First-principles data

At the hybrid DFT (HSE06) level, the F dopant at the O site of amorphous Ga-Zn-O with cation ratio Ga:Zn = 2:1 (O site with bonds to Ga (1.82, 1.95 Å) and Zn (1.98 Å) before defect formation, εF at the CBM, μ = ½E(F₂) and ½E(O₂)) (remark: a learned potential made the glass; not checked against measurements; one site in one model) shows a formation energy in charge state +1 of -0.12 eV.